First-principles data

adsorbate-free W(110), surface W atom (bonded to 10 W, and to Co of the adsorbate; level with the adsorbate-free surface's top heavy atom; one of 3 alike) beside the adsorbed product of the step Co(C5H5)(CO)* → Co(C5H5)* + CO* (earlier: CoCp(CO)2 dissociates at its bond to CO), adsorbed at an areal density of 0.88/nm² by r²SCAN on r²SCAN+rVV10 geometries (remark: the product may have lower forms) → Bader charge of W (ground state) 0.10 e, Bader charge of W (with the core hole, counting its charge) -0.50 e, range of the initial-state W 4f7/2 shifts over the like atoms (highest less lowest) 0.07 eV